Computed values

compound	case	method	remark	thermochemical onset at 0 K [eV]
gas-phase dissociative electron attachment e⁻ + InPhCl2 → InPhCl + Cl⁻	-	CCSD(T)//ωB97X-D3(BJ)	not checked against measurements	0.43
the gas-phase dissociative ionization e⁻ + InMe(OtBu) → In(OtBu) + CH3⁺ + 2 e⁻	-	CCSD(T)//ωB97X-D3(BJ)	not checked against measurements	10.41
gas-phase ion-pair formation e⁻ + CuCp(PH3) → Cu(PH3)⁺ + Cp⁻ + e⁻	-	CCSD(T)//ωB97X-D3(BJ)	not checked against measurements	8.03
gas-phase dissociative ionization e⁻ + Sc(vinyl)3 → Sc(vinyl)2⁺ + C2H3 + 2 e⁻	-	B2GP-PLYP-D3(BJ)//ωB97X-D3(BJ)	not checked against measurements	9.19
gas-phase ion-pair formation e⁻ + SbMe2(OSiMe3) → SbMe(OSiMe3)⁺ + CH3⁻ + e⁻	-	PBE0-D3(BJ)//ωB97X-D3(BJ)	not checked against measurements	9.60
gas-phase dipolar dissociation e⁻ + Mo(C6H6)(CO) → Mo(C6H6)⁻ + CO⁺ + e⁻	-	CCSD(T)//ωB97X-D3(BJ)	not checked against measurements; some of this molecule's thresholds have a large triples correction	15.38
gas-phase dissociative ionization e⁻ + Pt(CO)2(NMe3) → Pt(CO)(NMe3)⁺ + CO + 2 e⁻	-	r2SCAN-D4//ωB97X-D3(BJ)	not checked against measurements	8.69
gas-phase dissociative ionization e⁻ + Y(NH2)(NMe2)2 → Y(NMe2)2⁺ + NH2 + 2 e⁻	-	B2GP-PLYP-D3(BJ)//ωB97X-D3(BJ)	not checked against measurements	9.28
gas-phase dissociative ionization e⁻ + Sc(NMe2)2(OH) → Sc(NMe2)(OH) + NMe2⁺ (rearranged) + 2 e⁻	-	r2SCAN-D4//ωB97X-D3(BJ)	not checked against measurements	9.50
gas-phase dissociative ionization e⁻ + IrCp(CO)(thf) → IrCp(CO)⁺ + THF + 2 e⁻	thf: tetrahydrofuran	B2GP-PLYP-D3(BJ)//ωB97X-D3(BJ)	not checked against measurements	8.28
gas-phase dissociative electron attachment e⁻ + NiH(dmamp) → NiH⁻ + dmamp	dmamp: 1-dimethylamino-2-methyl-2-propoxo	PBE0-D3(BJ)//ωB97X-D3(BJ)	not checked against measurements; a ground state's spin is unsure	3.06
gas-phase dissociative ionization e⁻ + NbF5(NCMe) → NbF5⁺ + MeCN + 2 e⁻	NCMe: acetonitrile	PBE0-D3(BJ)//ωB97X-D3(BJ)	not checked against measurements	13.96
the gas-phase ion-pair formation e⁻ + ZrCl4(CO) → ZrCl3(CO)⁺ + Cl⁻ + e⁻	-	CCSD(T)//ωB97X-D3(BJ)	not checked against measurements	8.20
gas-phase dissociative electron attachment e⁻ + MnCp(CO)(PF3) → MnCp(PF3)⁻ + CO	-	PBE0-D3(BJ)//ωB97X-D3(BJ)	not checked against measurements; a ground state's spin is unsure	0.26
the gas-phase dissociative ionization e⁻ + Pt(CO)2(PMe3) → Pt(CO)(PMe3) + CO⁺ + 2 e⁻	-	PBE0-D3(BJ)//ωB97X-D3(BJ)	not checked against measurements	15.12
the gas-phase dissociative ionization e⁻ + Mo(NtBu)Br → Mo(NtBu) + Br⁺ + 2 e⁻	-	CCSD(T)//ωB97X-D3(BJ)	not checked against measurements; some of this molecule's thresholds have a large triples correction; a ground state's spin is unsure; spin-contaminated	16.02